Computed values

Formula, Symmetry, Theory, Volume [Å³/atom]
ZrTiGe, No. 46, DFT (PBEsol), 18
IrNi3Pd2, Amm2, DFT (PBEsol), 13
La3Y2, No. 166, r2SCAN meta-GGA, 36
In2AlGa2P3S3, No. 25, vdW-DF, 25